orthorhombic ordered Zn<sub>0.5</sub>Cd<sub>0.5</sub>S<sub>0.25</sub>Se<sub>0.25</sub>Te<sub>0.5</sub> in Amm2, #38, biaxially strained by -2.4% in the (001) plane / Stillinger-Weber (force field) / average volume per atom: 26.6 Å³ per atom
monoclinic zirconium(IV) molybdate (ZrMo<sub>2</sub>O<sub>8</sub>) in C2/m, #12 / r2SCAN+D3(BJ) / lattice parameter a: 9.779 Å / lattice parameter b: 6.018 Å / c-axis lattice parameter: 5.444 Å / density ρ: 4.273 g/cc / average nearest-neighbour interatomic distance: 1.790 Å / cell angle beta (conventional cell): 94.20 degrees; vs expt.: ZrMo2O8 (phase not stated): density = 3.9 g/cm³
hexagonal ordered Na<sub>0.75</sub>Li<sub>0.25</sub>BC in P-6m2, #187 / HSE06 / formation energy per atom: -0.12 eV per atom
La3SeO3 in R-3 / vdW-DF-C09 (remark: doubtful: the gap is so narrow that the bands may be crossed or inverted) / computed energy band gap: 0.09 eV
1T-PtS2 in P-3m1, +3% biaxial strain in the (10-10) plane, other dimensions held / DSH / computed smallest valence-to-conduction band gap at the same k-point: 1.573 eV
cubic magnesium orthogermanate (Mg<sub>2</sub>GeO<sub>4</sub>) in Fd-3m, #227, at 10 gigapascals / HLE17 (remark: doubtful) / orientationally averaged effective hole mass (harmonic average): 1.118 m₀
monoclinic C<sub>4</sub>H<sub>8</sub>N<sub>2</sub>O<sub>3</sub> in P2<sub>1</sub>, #4 / SCAN / electron band mass: 2.54 m₀
tetragonal MnFe<sub>5</sub>Pt<sub>2</sub> in I4/mmm, #139 / LDA (remark: doubtful: it includes the strain energy of another functional's geometry) / formation energy per atom: 0.06 eV per atom